4H-SiC (P63mc), N on C's site next to interstitial N, on the quasi-cubic site of C, net spin 0 μB at charge +2 and 1 μB at charge +1 by DD-r2SCAN (remark: the pair isn't bound at some charges; such values missed their lab check) → photon energy of vertical emission on electron capture at charge +2, if radiative 2.51 eV, vertical optical ionization energy, electron to the conduction band, initial charge state +1 3.49 eV, vertical valence-band-to-defect transition energy, initial charge +2 0.99 eV
amorphous In-Zn oxide (In:Zn = 5:1), In atom (bonded to 5 O; 3.35 Å from the defect) at interstitial H (charge -1; as H on metal; nearest metals In at 1.8 Å, In at 2.1 Å, In at 2.8 Å, In at 3.1 Å and In at 3.2 Å) by DFT-r2SCAN (remark: such values missed their lab check, which had only other elements; a learned potential made the glass; usually not the lowest form at this charge) → ¹¹⁵In quadrupole coupling C_Q (eQV_zz/h) -118 MHz, EFG asymmetry parameter η 0.35
fluorine substituting for oxygen in amorphous InGaZnO4 generated with a cooling rate of 3 K/ps, O site, defect-free cell: d(O–Ga) = 1.88 Å, d(O–Zn) = 2.02, 2.10 Å, d(O–In) = 2.29 Å by HSE06 (relaxed in HSE06) (remark: a learned potential made the glass; not checked against measurements; one site in one model) → Fermi level, counted upwards from the conduction band minimum, at which the ion takes two electrons and parts into a neutral O vacancy and a distant ion (charge +1) 0.84 eV
reaction Rh(MeCp)(chd)* → Rh(chd)* + (MeCp)* on Rh(111) precovered with 7.6 CO per nm², 1.57 nm² cell, chd: 1,3-cyclohexadiene by harmonic transition-state theory on RPBE//rev-vdW-DF2 (remark: any barrier to entering the layer is left out; the saddle is mainly another motion than the bond's breaking; may be too fast, as any rise to the separated fragments isn't counted) → log10 of the reactive sticking probability at 300 °C, assuming no blocking by the layer -18.0
amorphous multicomponent oxide with In, Ga and Zn cations in a mole ratio of 1:4:1, Ga atom (bonded to 6 O; 2.85 Å from the defect) at interstitial H (charge +1; as a hydroxyl; nearest metals Zn at 2.5 Å, Ga at 2.6 Å, In at 2.6 Å, Ga at 2.8 Å and Ga at 2.8 Å) by DFT-r2SCAN (remark: not checked against measurements; a learned potential made the glass; includes a lasting rearrangement of the glass; without the cell's charged background, about 0.2 eV higher per unit of positive charge; with the core hole its sign may differ) → Ga 1s XPS binding energy shift (initial-state approximation) referenced to the mean of all Ga sites in the defect-free film 0.37 eV, Ga 1s BE shift (initial state only, same atom, defective minus pristine) 0.03 eV
corundum (Al2O3), nearest-neighbor Ca_Al–C_Al pair, charge +1, spin 1/2, about C1 symmetry, nucleus: Al with 6 O at 1.83 to 1.97 Å, 1.83 Å from the atom with the most spin by r2SCAN on HSE06 geometries (remark: a lower, rearranged state exists; the isotropic part lacks core polarization) → ²⁷Al Fermi contact coupling A_iso -22.5 MHz, ²⁷Al anisotropic hyperfine constant b (A∥ = a + 2b) 0.68 MHz
C1 W2 (P-31m), Os_C center, lowest-energy inequivalent site by optB86b-vdW on r2SCAN geometries (remark: not checked against measurements) → solution energy of Os relative to bulk Os and diamond 5.08 eV
Nb/MgO(100) (single adatom, bare surface), unreacted with the surface by DFT-PBEsol (remark: the same calculation in r2SCAN+rVV10 missed its lab check; the program warned about an electronic state) → energy gain on adsorption of an isolated atom, E(slab) + E(free atom) − E(adatom/slab) 1.74 eV